Calculated properties

| Crystal | Case | Method | Remark | Principal HFCC A(⁷³Ge), smallest in magnitude [MHz] | Principal HFCC A(⁷³Ge), intermediate in magnitude [MHz] | ⁷³Ge principal hyperfine coupling constant (largest in magnitude) [MHz] |
|---|---|---|---|---|---|---|
| zinc blende SiGe | H–Sn defect pair ($\mathrm{H_{i}}$–$\mathrm{Sn_{Ge}}$), an ordered alloy, charge 0, spin 1/2, about C3v symmetry, nucleus: Ge with 4 Si at 2.39 to 2.41 Å and 1 H at 2.74 Å, 3.88 Å from the atom with the most spin, mean of 3 alike | HSE | this charge is never the stable one; sensitive to the k-mesh; rough, as it's sensitive to the k-mesh; the isotropic part lacks core polarization | -9.84 | -10.2 | -16.1 |
| Ge | Mn at an interstitial site ($\mathrm{Mn_{i}}$), at the measured lattice, charge +2, spin 5/2, about Td symmetry, nucleus: Ge with 4 Ge at 2.45 to 2.52 Å and 1 Mn at 2.58 Å, 2.58 Å from the atom with the most spin, mean of 4 alike | HSE | the isotropic part lacks core polarization | 0.09 | 0.09 | 1.55 |
| tetragonal GeO$_2$ | Hg-for-Ge substitution ($\mathrm{Hg_{Ge}}$), charge -1, spin 1/2, about D2h symmetry, nucleus: Ge with 6 O at 1.78 to 1.93 Å, 3.5 Å from the atom with the most spin, mean of 4 alike | HSE | the isotropic part lacks core polarization | 1.07 | 1.17 | 1.25 |